Computed values

Task: estimate the r2SCAN+rVV10 result for the band of the Hf-O stretch of O bonded to Hf and Sn (one mode per cell) at the reacting site after the step Sn-O-H* + HfCl4 → Sn-O-HfCl3* + HCl (earlier: SnCl4 binds at O-H and loses Cl as HCl, then H2O replaces the grafted group's Cl with OH, releasing HCl (three times)) on (101)-oriented alpha-cristobalite SiO2 with 4.9 Q3 Si-OH surface sites per nm² (slab model with a cell area of 1.6 nm²) (remark: not checked against measurements; the product may have lower forms; less sure, as it couples to atoms that were held).
Answer: infrared intensity (per cell, field normal to the surface) 24 km/mol